## reaction ZrCl2I(g) → ZrCl2(g) + I(g)
r²SCAN-D4//ωB97X-D3(BJ) results
remark: not checked against measurements
bond strength (BDE, 0 K): 3.80 eV